DFT results

Compound & System & Method & Remark & Result \\
\hline
α-cristobalite SiO2(101) with 4.9 single silanols per nm² & C atom (in C3H9NSi; bonded to 3 H and N; one of 2 alike) of the adsorbed product of the step O-SiMe2(NMe2)* + H → O-SiMe(NMe2)* + CH4 (earlier: SiMe2(NMe2)2 binds at O-H and loses NMe2 as HNMe2), coverage 0.61 per nm² & PBEsol ΔSCF on r2SCAN+rVV10 geometries & not checked against measurements; the product may have lower forms & C 1s BE shift referenced to C attached to 3 H and one N in BDMADMS vapor 0.16 eV \\
bare m-HfO$_{2}$(001) surface & C atom (bonded to 3 H and Al, and to Hf of the surface) of intact adsorbed AlMe3, θ = 0.95 nm⁻² & HSE06 ΔSCF on r2SCAN+rVV10 geometries & not checked against measurements; the surface is metastable, as it has a lower form; at best metastable, as a reacted form is lower & C 1s CLS (reference: C bonded to 3 H and Al in TMAl gas) -0.24 eV \\
hydroxylated m-ZrO$_{2}$($\bar{1}$11) slab with 4.5 bridge-bonded OH per nm² of surface & C atom (in C2H7NOZr; bonded to 3 H and N; one of 2 alike) of the adsorbed product of the step (O)2Zr(NMe2)2* + H2O → (O)2Zr(NMe2)(OH)* + HNMe2 (earlier: Zr(NMe2)4 binds at O-H and loses NMe2 as HNMe2, then the grafted group loses NMe2 as HNMe2 to another O-H), θ = 0.75 nm⁻² & HSE06 ΔSCF on r2SCAN+rVV10 geometries & not checked against measurements; the product may have lower forms & C 1s core-level binding-energy shift relative to C bonded to 3 H and N in gaseous Zr(NMe2)4, averaged over 8 such atoms -1.20 eV \\